Computed values

According to PBEsol, ⅔ H + ⅓ SH on Si(111) at −2% strain has a grafting energy of -0.150 eV per site.